* monoclinic (P21/c) HfO2 with N on 1.56% of the anion sites and H on 1.56% of the anion sites, stress-free, Hf32O62NH cell: r²SCAN+rVV10 mean Bader charge of Hf 2.71 e, mean Bader charge of O -1.36 e, mean Bader charge of H -0.63 e, mean Bader charge of N -1.77 e
* antipolar orthorhombic (Pbca) HfO2 with Se on 3.12% of the anion sites, σ = 0, Hf32O62Se2 supercell: r²SCAN+rVV10 mean Bader charge of Hf 2.71 e, mean Bader charge of O -1.36 e, mean Bader charge of Se -1.04 e
* polar orthorhombic Hf0.5Zr0.5O2 (space group 29) with cation-site Sc at 12.5% and compensating O vacancies on 3.12% of the O sublattice, (001) thin film under 0% biaxial strain, one quasirandom Hf14Zr14Sc4O62 supercell: r²SCAN+rVV10 mean Bader charge of Hf 2.73 e